First-principles data

Task: estimate the one-shot HSE06 on r2SCAN+rVV10 orbitals and geometries result for a c-HfO2 (110) slab in vacuum (Fm-3m, 8 cation layers) (H2O coverage of 2 per 36 Å² on each side) (remark: not checked against measurements).
Answer: total energy of the corresponding bulk phase relative to the bulk m-phase (P21/c) 238.1 meV per cation

Task: estimate the r2SCAN on r2SCAN+rVV10 geometries result for an unsupported 6-cation-layer (001) slab cleaved from ferroelectric o-ZrO2 (Pca21) (27 Å² surface cell with NH occupying 1 of the O sites on each side, polar along [001], faces identified by polarization as cut) (remark: not checked against measurements).
Answer: total energy of the corresponding bulk phase relative to the bulk m-phase (P21/c) 50.0 meV per cation

Q: What does one-shot HSE06 on r2SCAN+rVV10 orbitals and geometries give for an unsupported 3-cation-layer (001) slab cleaved from ferroelectric o-Hf0.5Zr0.5O2 (Pca21) (spontaneous polarization along c, Hf/Zr/Hf/Zr plane sequence, bare slab) (remark: not checked against measurements)?
A: The total energy of the corresponding bulk phase relative to the bulk m-phase (P21/c) is 66.7 meV per cation.